| Compound | Symmetry | expt. | Functional | Mean density of states in a window of roughly ±0.4 eV centred on EF [states/eV per atom] | Shear modulus (VRH average) [GPa] | VRH Young's modulus [GPa] | Elastic stiffness c11 [GPa] | Elastic stiffness c12 [GPa] | Elastic stiffness c44 [GPa] |
|---|---|---|---|---|---|---|---|---|---|
| Au | Fm-3m | shear modulus = 27.6 GPa (polycrystal, wire, torsional vibration), Young's modulus = 77 GPa (298 K, commercially pure), C11 = 196 GPa (single crystal), C12 = 162 GPa (fcc), C44 = 41.95 GPa (fcc, single crystal, 300 K) | PBE | 0.312 | 18.75 | 53.87 | 155.9 | 133.7 | 26.69 |